Relaxed structures from a DFT study of the gas-phase protolysis MoO2(acac)2 + HI → MoO2(acac)I + Hacac; Hacac: acetylacetone (enol), acac: acetylacetonate

They can include metastable forms and fragments. Learned potentials proposed many of the starting structures.

A free molecule (5 C, 7 H, 1 I, 1 Mo and 4 O atoms, singlet), relaxed in ωB97X-D3(BJ):
18
pbc="F F F"
Mo 2.076 0.461 -1.242
C -1.307 2.189 0.985
H -2.21 1.846 1.506
H -1.583 2.879 0.172
H -0.664 2.75 1.68
C -0.517 1.052 0.406
O 0.552 1.4 -0.217
C -0.928 -0.272 0.545
H -1.846 -0.496 1.086
C -0.173 -1.323 0.001
C -0.607 -2.753 0.151
H -0.729 -3.193 -0.851
H 0.192 -3.315 0.659
H -1.544 -2.846 0.715
O 0.911 -1.149 -0.645
I 2.921 2.955 -1.559
O 3.444 -0.187 -0.553
O 2.011 0.005 -2.839

The products' complex (10 C, 15 H, 1 I, 1 Mo and 6 O atoms, singlet), relaxed in ωB97X-D3(BJ):
33
pbc="F F F"
Mo 2.15 -1.505 0.529
C -1.578 3.284 -1.885
H -1.184 4.148 -1.329
H -1.54 3.494 -2.962
H -2.624 3.139 -1.574
C -0.781 2.069 -1.533
O -0.811 1.762 -0.249
C -0.068 1.33 -2.451
H -0.071 1.635 -3.497
C 0.718 0.201 -2.047
C 1.573 -0.52 -3.042
H 2.626 -0.362 -2.759
H 1.391 -1.601 -2.973
H 1.404 -0.159 -4.065
O 0.707 -0.169 -0.841
C -0.185 1.24 3.241
H 0.672 1.396 3.911
H -0.253 2.118 2.578
H -1.113 1.154 3.822
C 0.07 0.029 2.384
O 1.206 -0.039 1.838
C -0.942 -0.942 2.2
H -1.899 -0.807 2.703
C -0.751 -2.079 1.426
C -1.837 -3.111 1.284
H -1.457 -4.08 1.642
H -2.079 -3.23 0.216
H -2.743 -2.841 1.841
O 0.325 -2.361 0.778
O 2.979 -2.25 1.761
O 2.499 -2.413 -0.83
I 3.83 0.52 0.029
H -0.235 0.95 -0.145
